First-principles data

crystal & space group & system & observed & method & remark & net moment [μB per atom] \\
\hline
Cu$_{2}$CdSnO$_{4}$ & P4mm & - & - & rev-vdW-DF2 & doubtful & 0.03 \\
K$_{4}$MgMn$_{3}$F$_{12}$ & Im$\bar{3}$m & - & - & PBE+U & - & 0.25 \\
ilmenite-type MnNiO$_{3}$ & R$\bar{3}$ & uniaxial [1$\bar{1}$00] strain of +1.5% & unstrained MnNiO3 (ilmenite, R-3): saturation moment per atom 0.14 μB (approximate, per formula unit) & PBE & not the ground state & 1.00 \\
PdNi & C2/m & - & - & PBEsol & - & 0.53 \\